Calculations on Y on Al's site next to a vacancy of N in wurtzite AlN (P63mc) (charge -1, spin 1, about Cs symmetry, nucleus: N with 4 Al at 1.86 to 1.95 Å, 3.65 Å from the atom with the most spin, mean of 2 alike) with HSE06 (remark: the ground state is unsure) yield a ¹⁴N Fermi contact hyperfine constant of 12.9 MHz, a ¹⁴N anisotropic hyperfine constant b (A∥ = a + 2b) of 1.27 MHz, a ¹⁴N quadrupole coupling constant e²qQ/h of 0.13 MHz, a η of 0.67, a local spin population from Voronoi analysis of 0.060 electrons and a net s-electron spin within the atom's projector augmented-wave sphere of 0.009 electrons.
With DD-PBE0 on HSE06 geometries, we obtain for a complex of a nitrogen interstitial and a phosphorus atom occupying a nitrogen lattice site in wurtzite gallium(III) nitride (P63mc) (charge 0, spin 1/2, about Cs symmetry, nucleus: N with 1 P at 1.61 Å and 3 Ga at 1.89 to 2.18 Å, part of the defect, 1.61 Å from the atom with the most spin) a ¹⁴N Fermi contact hyperfine constant of 5.43 MHz, a ¹⁴N anisotropic hyperfine constant b (A∥ = a + 2b) of 8.70 MHz, a ¹⁴N quadrupole coupling constant e²qQ/h of -2.68 MHz and a local spin population from Voronoi analysis of 0.141 electrons.
Calculations on Al on B's site next to B on N's site in h-BN (P63/mmc) (at the measured lattice, charge +3, spin 1/2, about Cs symmetry, nucleus: N with 3 B at 1.52 Å and 1 Al at 1.98 Å, 4.0 Å from the atom with the most spin) with DD-PBE0 on HSE06 geometries yield a ¹⁴N Fermi contact hyperfine constant of 10.1 MHz, a ¹⁴N anisotropic hyperfine constant b (A∥ = a + 2b) of 1.08 MHz, a ¹⁴N quadrupole coupling constant e²qQ/h of 0.51 MHz and a local spin population from Voronoi analysis of 0.020 electrons.